First-principles data

Formula & Case & Theory & Remark & Result \\
\hline
H_O in the TiN(111)–m-HfO$_{2}$(001)–TiN(111) capacitor stack & 2.0 Å from the outermost atomic plane of the electrode at interface 1, coordinated by 2 Hf and 1 Ti, 6.3×10¹³ cm⁻² & DFT-r2SCAN & one site in one model; not checked against measurements & formation energy at the Fermi energy of the electrode, using H$_{2}$ and O$_{2}$ molecules as chemical potential references 5.03 eV \\
interstitial H in a stack of orthorhombic Hf0.5Zr0.5O2 between TiN(111) electrodes & 1.8 Å from the outermost atomic plane of the electrode at interface 1, 6.3×10¹³ cm⁻² & LAK & one site in one model; far spins add noise; not checked against measurements & formation energy with the electron reservoir at the electrode Fermi level and H$_{2}$ molecules as the atomic reservoir -0.75 eV \\
Ti vacancy in a stack of monoclinic ZrO2(010) between TiN(001) electrodes with 5.5 more O per nm² & electrode side of interface 1, 4.3 Å from the interface, 6 N neighbours, 9.2×10¹³ /cm² & DFT-PBEsol & one site in one model; not checked against measurements & formation energy at the electrode's Fermi level (against hcp Ti) 3.95 eV \\
interstitial H in a stack of monoclinic HfO2(010) between Mo(110) electrodes with 5.6 more O per nm² & 1.6 Å from the outermost atomic plane of the electrode at interface 1, 9.4×10¹³ cm⁻² & LAK & one site in one model; not checked against measurements & formation energy with the electron reservoir at the electrode Fermi level and H$_{2}$ molecules as the atomic reservoir -0.48 eV \\
interstitial H in a stack of amorphous HfO2 between W(110) electrodes with 6.2 more O per nm² & 3.8 Å inside the electrode from interface 1, 8.8×10¹³ per cm² & DFT-r2SCAN & one site in one model; not checked against measurements & formation energy with the electron reservoir at the electrode Fermi level and H$_{2}$ molecules as the atomic reservoir 0.76 eV \\
N vacancy in a sandwich of monoclinic HfO$_{2}$(001) between TaN(001) electrodes & electrode plane in contact with the oxide, interface 1, first shell of 5 Ta, defect coverage 7.5×10¹³ cm⁻² & LAK & one site in one model; not checked against measurements & formation energy with the electron reservoir at the electrode Fermi level and N$_{2}$ molecules as the atomic reservoir 2.34 eV \\